With r2SCAN+U, we obtain for O7Si4 (R-3) a density of 2.19 g/cm³.
Calculations on NaMgScWO6 (P21) with r2SCAN yield a shear modulus of 80 GPa and a Young's modulus of 203 GPa.
Calculations on ZrO2 (C2/c) (no spin) with r2SCAN yield a density of 4.37 g/cm³ and a cohesive energy of 7.32 eV/atom. Experiment gives ZrO2 (phase not stated) a density of 5.8 g/cm³ (engineering ceramic) and a cohesive energy of 7.7 eV per atom (heat of atomization, solid oxide).
With B3LYP, we obtain for AlKLa4O12Ti2 (P4/mmm) a calculated band gap of 4.34 eV.
With r2SCAN, we obtain for ScRuSn2 (P42/mnm) (remark: the magnetic order is undecided) a net moment of 0.00 μB per atom.
With r2SCAN+rVV10, we obtain for the (0001) face of In3Li3Sn5 (R3m) a surface energy of 0.65 J/m².
Calculations on Ge3N5Sc (P2_1) with r2SCAN yield a volume of 13.0 Å³ per atom.
Calculations on GaHf3SiTa (C2) with r2SCAN yield a calculated band gap of 0.00 eV.
Calculations on ZnSnSe2 (P3m1) with r2SCAN+rVV10 yield a net moment of 0.00 μB per atom.
Calculations on BaMn2Sb2 (I4/mmm) with r2SCAN yield a net moment of 0.00 μB per atom.
With rev-vdW-DF2, we obtain for Mo5S12 (C2) (spin polarization neglected) a density of 2.78 g/cm³ and a states at Fermi level of 0.609 per eV per atom.
Calculations on K3Sb2Sm (Ibam) with HSEsol (remark: 4f levels left out) yield a calculated band gap of 1.71 eV.
Calculations on the (111) surface of Mn3Ir (Cmcm) with r2SCAN yield a surface energy of 2.01 J/m².
With r2SCAN, we obtain for Co4GaNi8Zn3 (P4/mmm) a net moment of 0.63 μB per atom.
With r2SCAN+DMFT at 600 K with a fixed double counting, we obtain for MoN2Ni (R3m) (double counting: fixed, bands: r2scan, kelvin: 600) a magnetic ions' share of the states at the poorer edge of the gap by DMFT, taken as 0 if there is no gap or a wide band sets it of 0.00 %.
Calculations on Ge2Sc5 (P4/mmm) with r2SCAN yield a volume of 21.7 Å³ per atom.